Computed values

DFT (r2SCAN) gives hexagonal Pd₆SiSn₂ [P-62m, hexagonal] a net magnetic moment μ of 0.00 μ_B/atom.

DFT-PBE gives SbPS4 [I41] a net magnetic moment μ of 0.00 μ_B/atom.

DFT (r2SCAN) predicts that hexagonal BiPdU [P6₃mc, hexagonal] has a net magnetic moment μ of 0.00 μ_B/atom.

DFT (r2SCAN) gives Na5Pu3O12 [R-3] a net magnetic moment μ of 0.25 μ_B/atom.

DFT (r2SCAN) gives orthorhombic As₄GaK₂Zn₃ [C222, orthorhombic] a net magnetic moment μ of 0.00 μ_B/atom.

hybrid DFT (HSE06) predicts that orthorhombic CuNNa₂ [Pnma, orthorhombic] has a net magnetic moment μ of 0.00 μ_B/atom.

r2SCAN+U gives monoclinic FeO₇S₂ [C2, monoclinic] a net magnetic moment μ of 0.00 μ_B/atom.

DFT-PBEsol gives TmNi4In [F-43m] (remark: 4f moments left out) a net magnetic moment μ of 0.00 μ_B/atom.

r2SCAN+U gives triclinic iron(III) vanadate a net magnetic moment μ of 0.00 μ_B/atom.

r2SCANh gives orthorhombic AgPS [Pnma, orthorhombic] a net magnetic moment μ of 0.00 μ_B/atom.

r2SCAN+rVV10 predicts that orthorhombic Bi₂LaRb₃ [Ibam, orthorhombic] has a net magnetic moment μ of 0.00 μ_B/atom.

r2SCAN+U gives tetragonal iron sesquioxide [I4₁/amd, tetragonal] a net magnetic moment μ of 1.00 μ_B/atom. In the lab, Fe2O3 (γ, Fd-3m) shows a saturation moment per atom of 0.46 μB (extrapolated to 0 K).

DFT-PBE predicts that triclinic AlBiO₅Si [P-1, triclinic] has a net magnetic moment μ of 0.00 μ_B/atom.

r2SCAN+rVV10 gives trigonal Ge₂KTe₂ [P-3m1, trigonal] a net magnetic moment μ of 0.00 μ_B/atom.

DFT (r2SCAN) predicts that ScW3Re2B4 [P42/mmc] has a net magnetic moment μ of 0.00 μ_B/atom.

DFT-PBEsol predicts that tetragonal Br₄PbTl₂ [I-42d, tetragonal] has a net magnetic moment μ of 0.00 μ_B/atom.

DFT (r2SCAN) predicts that tetragonal LiMn₂NZn [P4/mmm, tetragonal] has a net magnetic moment μ of 0.00 μ_B/atom.

r2SCAN+U gives monoclinic FeLi₃NbO₅ [Cm, monoclinic] a net magnetic moment μ of 0.00 μ_B/atom.

DFT (r2SCAN) gives triclinic Cs₂N₂SZn₃ [P1, triclinic] a net magnetic moment μ of 0.00 μ_B/atom.

DFT (r2SCAN) gives FeSi-type GaPt a net magnetic moment μ of 0.00 μ_B/atom.

DFT (r2SCAN) predicts that cubic Al₁₂Ca₄Mg₁₂Zr [I-43m, cubic] has a net magnetic moment μ of 0.00 μ_B/atom.

DFT (r2SCAN) predicts that hexagonal N₆Ta₅ [P-62m, hexagonal] has a net magnetic moment μ of 0.00 μ_B/atom.

r2SCANh gives monoclinic La₃NOSe₂ [C2/m, monoclinic] a net magnetic moment μ of 0.00 μ_B/atom.

hybrid DFT (HSE06) predicts that tetragonal CuKO [I4/mmm, tetragonal] has a net magnetic moment μ of 0.00 μ_B/atom.